Computed values

With r2SCAN meta-GGA, we obtain for MnAl2Ge [Cmcm, no. 63] (ferromagnetically ordered) a total magnetic moment per atom of 0.21 Bohr magnetons per atom.
With DFT-LDA, we obtain for C14H24N2NiO15P4 [C2/c, no. 15] (at 0.5 GPa) a total magnetic moment per atom of 0.03 Bohr magnetons per atom.
With optPBE-vdW, we obtain for Mn2Co3In [Cmmm, no. 65] (in the unit cell of Mn2Co3Al) a total magnetic moment per atom of 1.35 Bohr magnetons per atom.
Calculations on VClBr3 [Pmn21, no. 31] (at 1 GPa) with rev-vdW-DF2 yield a total magnetic moment per atom of 0.20 Bohr magnetons per atom.
Calculations on BaCeCo2O6 [P4/mmm] with r2SCAN meta-GGA (remark: doubtful) yield a total magnetic moment per atom of 0.32 Bohr magnetons per atom.
Calculations on AuCo2Sn2 [Pmma, no. 51] with r2SCAN meta-GGA yield a total magnetic moment per atom of 0.22 Bohr magnetons per atom.
Calculations on V2TiSi2C5 [P3m1, no. 156] (in the unit cell of W2TiSi2C5) with GGA-PBEsol yield a total magnetic moment per atom of 0.03 Bohr magnetons per atom.
Calculations on GdCu2Al3 [P6/mmm, no. 191] with r2SCAN+SOC yield a total magnetic moment per atom of 1.18 Bohr magnetons per atom.
Calculations on H2MnO2 [C2/m] (-3% biaxial strain in the (001) plane, other dimensions held) with rev-vdW-DF2 yield a total magnetic moment per atom of 0.00 Bohr magnetons per atom.
With r2SCAN+rVV10, we obtain for VGaF3 [Pm-3m] (+2% biaxial strain in the (001) plane, other dimensions held) a total magnetic moment per atom of 0.00 Bohr magnetons per atom.
With GGA-PBEsol, we obtain for Sr2CuSO6 [I4/m] a total magnetic moment per atom of 0.10 Bohr magnetons per atom.
With PBEsol+SOC, we obtain for UNi5Si3 [P4/mmm, no. 123] (remark: doubtful) a total magnetic moment per atom of 0.00 Bohr magnetons per atom.
With PBEsol+U, we obtain for CsCrSb2S7 [C2] (spins up-up-down) a total magnetic moment per atom of 0.09 Bohr magnetons per atom.
Calculations on TaWCo4Al2 [P4/mmm, no. 123] with WC yield a total magnetic moment per atom of 0.48 Bohr magnetons per atom.
With LDA+SOC, we obtain for Fe3Pt2Ni5 [P4/mmm, no. 123] a total magnetic moment per atom of 1.10 Bohr magnetons per atom.
Calculations on NaNdSe2 [R-3m, no. 166] with r2SCAN meta-GGA yield a total magnetic moment per atom of 0.75 Bohr magnetons per atom.